crystal & space group & theory & result \\
\hline
tetragonal Ca1 Cu4 Zn2 & I4/mmm, tetragonal & HISS & average DOS within approximately ±0.2 eV of the Fermi level 0.241 states/eV per atom \\
tetragonal Au1 Cu1 Pd2 & P4/mmm, tetragonal & PET-OMat-S (machine-learned potential) & lowest zone-centre optic mode frequency (negative when imaginary) 93.13 cm^-1 \\